Computed values

[DD-PBE0 on HSE06 geometries] InGaZnO4 (P2/m), Rh on Ga's site, Ga and Zn ordered in rows, charge 0, spin 1, about Cs symmetry, nucleus: In with 6 O at 2.16 to 2.24 Å, 3.67 Å from the atom with the most spin: quadrupole coupling eQVzz/h of ¹¹⁵In = 196 MHz, net spin on the atom (in its Voronoi cell) = 0.000 electrons
[PBEsol on HSE06 geometries] bixbyite In2O3, O-site C next to In-site Sn (C_O–Sn_In), charge 0, spin 1/2, on the In site with 6 O at a mean 2.18 Å, about C1 symmetry, nucleus: In with 5 O at 2.12 to 2.29 Å and 1 C at 2.40 Å, 2.4 Å from the atom with the most spin: quadrupole coupling eQVzz/h of ¹¹⁵In = 148 MHz, net spin on the atom (in its Voronoi cell) = 0.061 electrons